[HSE06] NbZrMo4 [F-43m, cubic] (remark: without LO-TO splitting): highest Γ-point phonon frequency = 351 cm-1
[PBEsol] Cu2SnTe3 [Imm2], at 4.5 GPa: lowest Γ-point phonon frequency excluding acoustic modes (imaginary reported as negative) = 36.74 cm-1
[v2-sregTM] Fr2CuCl5 [P4/mmm, tetragonal]: mean density of states in a window of roughly ±0.2 eV centred on E_F = 0.440 states/eV per atom, spin polarisation near the Fermi level = 66.80 %, maximum atom-resolved spin moment = 0.348 μ_B
[HSE06] InGa2B2As5 [R3m, rhombohedral]: theoretical E_g^dir = 0.218 eV
[r2SCANh] Ba3As2P4N8O6 [P-1, triclinic]: theoretical band gap E_g = 5.22 eV
[PBEsol] KTlSn2Br6 [R3, rhombohedral]: hole effective mass (harmonic mean over directions) = 0.228 m_0, Voigt–Reuss–Hill shear modulus = 4.30 GPa, Young's modulus (Voigt–Reuss–Hill average) = 11.99 GPa, max. Γ phonon freq. (computed cell) = 149.2 cm-1, formation energy referenced to the R3c phases of TlSnBr3 and KSnBr3 = -0.094 meV atom⁻¹, Poisson's ratio from the Hill-averaged bulk and shear moduli = 0.394
[HISS] radium oxide [P63/mmc, hexagonal]: cell volume per atom = 22.3 A^3/atom
[r2SCAN] In3GaAs4 [P-4m2], on the lattice of In3GaSb4: mean distance to the closest neighbouring atom = 2.782 Å, average distance from the As site to its 4 nearest neighbors = 2.796 Å
[TM] SrInAlTe4 [P4/nbm], on the lattice of BaInAlTe4: theoretical band gap E_g = 1.17 eV
[mBJ] ordered AlP0.25As0.25Sb0.5 [R3m, rhombohedral]: electron effective mass m* = 0.26 m_0
[PBEsol] PdSn2 [Fm-3m], -3% uniaxial strain along [001]: mean density of states in a window of roughly ±0.2 eV centred on E_F = 0.381 states/eV per atom, average band velocity magnitude at E_F = 9.481 10⁵ m/s, σ_uniaxial (tensile > 0) = -1.842 GPa
[PBEsol] Mg2Cu2SnSb [P-4m2, tetragonal]: cell volume per atom = 19.4 A^3/atom